First-principles data

PBEsol + Kubo-Greenwood predicts that random substitution of cobalt by silicon in Co2Si in Pnma, no. 62 (3.1 defects per 100 total sites or 5% of Co sites, initial moments parallel, no phonons, isotropic average, spin-up and spin-down conductivities summed) (remark: may be somewhat high, as the method gives the perfect crystal a resistivity too; spin mixing could raise it; unreliable and perhaps mostly an artifact, as the method gives even the perfect crystal a sizable resistivity; the host has few or slow carriers, so it may be off severalfold; any ferromagnetism of this host is weak, and may not be real) has a residual resistivity of 132 μΩ cm and a residual resistivity per defect concentration of 42 μΩ cm per % of sites.
LDA + Kubo-Greenwood on PBEsol geometries predicts that randomly placed Cl atoms on Zr sites in Al3Zr in I4/mmm (D023 structure, 5.8 per 100 lattice sites, or 23% of the Zr sites, atoms at rest, averaged over directions) (remark: many defects may have changed form on relaxing) has a residual resistivity of 180 μΩ cm and a residual resistivity per defect concentration of 31 μΩ cm per % of sites.
PBEsol + Kubo-Greenwood predicts that randomly placed Ar atoms on Ir sites in Ir in Fm-3m (2.9 per 100 lattice sites, atoms at rest, averaged over directions) has a residual resistivity of 15.7 μΩ cm and a residual resistivity per defect concentration of 5.4 μΩ cm per % of sites.
r2SCAN + Kubo-Greenwood on PBEsol geometries predicts that random substitution of aluminum by gallium in Al in Fm-3m, no. 225 (mean over directions with stationary atoms, 25.0 defects for every 100 sites of the host lattice) (remark: a cell changed shape, which a film might not allow) has a residual resistivity of 3.3 μΩ cm and a residual resistivity per defect concentration of 0.13 μΩ cm per % of sites.
PBEsol + Kubo-Greenwood gives random substitution of copper by indium in Cu in Fm-3m, no. 225 (mean over directions with stationary atoms, 25.0 defects for every 100 sites of the host lattice) (remark: the lattice partly rebuilt itself on relaxing; a cell changed shape, which a film might not allow) a residual resistivity of 21.8 μΩ cm and a residual resistivity per defect concentration of 0.87 μΩ cm per % of sites.
LDA + Kubo-Greenwood on PBEsol geometries predicts that N atoms randomly occupying interstitial sites in TiAl3 in I4/mmm, no. 139 (D0₂₂ structure, 6.2 defects per 100 lattice sites, static lattice, directionally averaged) (remark: not checked against measurements) has a residual resistivity of 111 μΩ cm and a residual resistivity per defect concentration of 18 μΩ cm per % of sites.
LDA + Kubo-Greenwood on PBEsol geometries gives Al lattice sites left vacant at random in AlNi3 in Pm-3m, no. 221 (2.9 defects per 100 total sites or 12% of Al sites, initial moments parallel, no phonons, isotropic average, spin-up and spin-down conductivities summed) (remark: the extrapolation to zero broadening is over 20% unsure; may be somewhat high, as the method gives the perfect crystal a resistivity too; spin mixing could raise it; spin-orbit coupling, which is left out, would probably raise it; any ferromagnetism of this host is weak, and may not be real) a residual resistivity of 19.9 μΩ cm and a residual resistivity per defect concentration of 6.9 μΩ cm per % of sites.
LDA + Kubo-Greenwood on PBEsol geometries predicts that randomly placed W atoms on Ru sites in Ru in P63/mmc (3.1 per 100 lattice sites, atoms at rest, averaged over directions) has a residual resistivity of 4.4 μΩ cm and a residual resistivity per defect concentration of 1.4 μΩ cm per % of sites.
LDA + Kubo-Greenwood on PBEsol geometries predicts that random substitution of rhodium by zirconium in Rh in Fm-3m, no. 225 (mean over directions with stationary atoms, 5.8 defects for every 100 sites of the host lattice) has a residual resistivity of 16.9 μΩ cm and a residual resistivity per defect concentration of 2.9 μΩ cm per % of sites.
r2SCAN + Kubo-Greenwood on PBEsol geometries predicts that random substitution of tungsten by palladium in W in Im-3m, no. 229 (mean over directions with stationary atoms, 3.0 defects for every 100 sites of the host lattice) has a residual resistivity of 23.7 μΩ cm and a residual resistivity per defect concentration of 7.9 μΩ cm per % of sites.
PBEsol + Kubo-Greenwood predicts that random substitution of aluminum by silicon in ScAl3 in Pm-3m, no. 221 (2.9 defects per 100 lattice sites, i.e. 4% of the Al sublattice, static lattice, directionally averaged) (remark: over 15% unsure, as the sampled cells differ; the extrapolation to zero broadening is over 20% unsure) has a residual resistivity of 5.1 μΩ cm and a residual resistivity per defect concentration of 1.8 μΩ cm per % of sites.
r2SCAN + Kubo-Greenwood on PBEsol geometries predicts that Ru48Al12N40 as a non-crystalline solid (quenched from the melt, no thermal motion) (remark: this method missed its lab check on glasses; some light atoms bonded to each other; not fully relaxed; a learned potential made the glass) has a residual resistivity of 235 μΩ cm.